Simulation summary

We ran rev-vdW-DF2//r2SCAN+rVV10 on the reaction Ga(C2H5)3(g) → Ga(C2H5)2* + C2H5* (dissociative adsorption) at two bonded surface atoms (bare Si and bare Si) on otherwise H-passivated Si(110) surface (1.25 nm² supercell) (remark: not checked against measurements) and found that its binding energy before reaction (negative if bound) is -1.01 eV and its product energy referenced to the separated reactants is -2.90 eV.